[r²SCAN] As2K2Pt in Cmcm, no. 63: total magnetic moment per atom = 0.0 Bohr magnetons per atom
[r²SCAN+rVV10] AlIrMgNaO6 in R3, no. 146 (remark: the magnetic order is undecided): max. atomic moment = 1.04 Bohr magnetons, magnetization = 0.00 T
[r²SCAN+rVV10] AsIrO5 in P1, no. 1: E_form = -1.0 eV per atom
[r²SCAN] Co4Zn in R-3m, no. 166: E_form = 0.0 eV per atom
[r²SCAN] B2Mo2Tc in Cmmm, no. 65: total magnetic moment per atom = 0.0 Bohr magnetons per atom
[r²SCAN] HfSi2 in P21/m, no. 11, non-spin-polarized: volumetric mass density = 7.26 g/cm3, E_coh = 5.63 eV per atom, DOS(EF) = 0.258 per eV per atom [experimental value: HfSi2 (Cmcm): density 8 g/cm³]
[r²SCAN+rVV10] Be2C2Zr in P-3m1, no. 164: volume per atom = 9 A^3/atom
[r²SCAN+rVV10] FMg2Se4V in C2/m, no. 12: volume per atom = 19 A^3/atom